{"compound": "NbSr2N3", "space_group": "C2/c", "method": "HSE", "shortest Sr–neighbor distance in the first coordination shell [Å]": 2.599, "first-shell Sr bond distance (max.) [Å]": 2.844}
{"compound": "SrP3", "space_group": "C2/m", "method": "r²SCAN", "shortest Sr–neighbor distance in the first coordination shell [Å]": 3.039, "first-shell Sr bond distance (max.) [Å]": 3.499}
{"compound": "Zn4Sr3Si2", "space_group": "C2/m", "method": "r²SCAN", "shortest Sr–neighbor distance in the first coordination shell [Å]": 3.297, "first-shell Sr bond distance (max.) [Å]": 3.481}